Calculations on ZB Al<sub>0.75</sub>Sc<sub>0.25</sub>N:Hf,C (8.33% of cations replaced by Hf, 8.33% of anions by C) (no applied stress, one SQS realization with cell contents Al<sub>32</sub>Sc<sub>12</sub>Hf<sub>4</sub>C<sub>4</sub>N<sub>44</sub>) with DFT (PBEsol) (remark: the same calculation in HSE06 missed its lab check) yield a calculated energy band gap (counting any defect levels) of 1.9 eV.
With transition-state theory on HSE06-D3(BJ)//r²SCAN+rVV10, we obtain for BCl3 adsorbed on Si<sub>0.5</sub>Ge<sub>0.5</sub>(100)-2×1 surface with one hydrogen atom bonded to each end of every dimer (supercell area 1.22 nm², p<sub>gas</sub> = 10 Pa) (remark: not checked against measurements; one random arrangement of the alloy) a log10 of the equilibrium fractional coverage by the intact molecule at 250 °C, ignoring reactions of -8.3.
With DFT (PBEsol), we obtain for cluster of 6 Pt atoms on Ti(0001) (most stable configuration found, no reaction with the surface) (remark: the same calculation in r2SCAN+rVV10 missed its lab check; includes a change of the slab's own moment; a larger cell may hold a lower, longer shape; the program warned about an electronic state; the slab's magnetism may be an artefact) a −E<sub>form</sub> per atom of the adsorbed cluster, relative to isolated adatoms (positive = stable) of -0.07 eV and an energy cost of splitting off one atom as an isolated adatom of -0.16 eV.
Calculations on TiO<sub>2</sub> (anatase, 16 f.u.) with 2 of the Ti sites occupied by La and 1 of the O sites vacant (energetically most favorable arrangement found, stress-free cell (P1), referred to ideal anatase axes with a ≤ b, mechanically clamped single-domain response at 0 K) with DFT (PBEsol) (remark: the same calculation in r2SCAN+rVV10 missed its lab check; the anatase cell is partly reconstructed; functionals give different space groups; seems to include a switch that may be irreversible; the cell is polar, so this may be a frozen ferroelectric's response) yield an a-axis relative permittivity between −1 and +1 MV/cm of 90.7, a polarization change ΔP along a under 1 MV/cm applied in the dielectrically stiffer sense of 6.46 μC/cm2, an energy storage density at 1 MV/cm along the a axis, in the stiffer sense of 3.25 J/cm³, a dielectric polarisation induced along a by a 1 MV cm⁻¹ field in the higher-permittivity sense of 9.42 μC/cm2 and an energy storage density at 1 MV/cm along the a axis, in the softer sense of 3.58 J/cm³.
With ωB97X-D3(BJ), we obtain for gaseous WH2Cl3⁺ (singlet, cation of: trichlorodihydridotungsten) a charge on the W atom from Hirshfeld population analysis (HPA) of 0.67 e, a net charge on each H atom from Hirshfeld population analysis of 0.01 e, a Hirshfeld q<sub>min</sub>(Cl) of 0.08 e and a highest Hirshfeld charge on any Cl atom of 0.15 e.
With ωB97M-V//ωB97X-D3(BJ), we obtain for the gas-phase DEA channel In(OH)<sub>3</sub> + e⁻ → In(OH)<sub>2</sub>⁻ + OH (remark: not checked against measurements) a thermochemical threshold at 0 K of 1.12 eV.
With r²SCAN + Boltzmann transport with a constant mean free path, we obtain for HfRuSi (No. 46) (after r2SCAN structural relaxation, unit cell with c < a < b) (remark: not checked against measurements) a relative resistivity change in a transverse magnetic field (orbital effect, averaged over three axes, B times mean free path of 100 T nm) of 1.9 %, a relative resistivity change in a transverse magnetic field (orbital effect, averaged over three axes, B times mean free path of 1000 T nm) of 41 %, a longitudinal orbital magnetoresistance Δρ/ρ at Bℓ = 100 T nm, averaged over three axes of 0.52 % and a longitudinal orbital magnetoresistance Δρ/ρ at Bℓ = 1000 T nm, averaged over three axes of 9.4 %.
With RPBE-D3//r²SCAN+rVV10, we obtain for CoCp2 adsorbed on amorphous InGaZnO4 with 6.9 OH per nm² (undissociated, 0.86 molecules/nm²) (remark: not checked against measurements; the gap nearly closes, so it's sensitive to the cell and method; one small patch, and a learned potential made the glass; the surface is metastable, as it has a lower form) an E<sub>ads</sub> (negative for stable adsorption) of -1.13 eV.
With rev-vdW-DF2, we obtain for the reaction Nb(CH<sub>3</sub>)<sub>3</sub>Cl<sub>2</sub>* + SiCl<sub>3</sub>* → Nb(CH<sub>3</sub>)<sub>3</sub>Cl* + SiCl<sub>4</sub>* on the Si-terminated NbSi<sub>2</sub>(10-12) surface (remark: this method puts whole depositions too far uphill) a surface reaction energy ΔE, each adsorbate in its own cell of 0.58 eV.
With ωB97M-V//ωB97X-D3(BJ), we obtain for the gas-phase dissociation Fe(acac) → Fe + acac (acac: acetylacetonato) (remark: not checked against measurements; a ground state's spin is unsure) a bond dissociation energy at 0 K of 3.22 eV.
With PBE0-D3(BJ)/SMD//B3LYP-D4, we obtain for the breaking of the Ge-Si bond in a cluster model of SiGe, Ge(SiH<sub>3</sub>)<sub>2</sub>(OH)-SiH<sub>3</sub>, on reaction with F⁻ in the aqueous phase (microsolvated by 3 extra waters, 1 mol/L etchant, direct reaction without forming an adduct, not the most favorable path found) (remark: this method missed its lab check; rough, as a constrained structure stands in for a saddle; ωB97M-V's barriers for Ge and SiGe are far above those from measured etch rates) a ΔG‡(25 °C, largest rise from reactants or any earlier minimum) of 150.2 kJ mol⁻¹.
With DFT (r2SCAN), we obtain for a single interstitial Ga atom in a-W<sub>2</sub>N (initial guess: largest voids, structure relaxed, mean across sites) (remark: not checked against measurements; a learned potential made the glass; the glass settled further at some sites) a formation energy in the Ga-rich limit (bulk Ga reference) of 0.30 eV.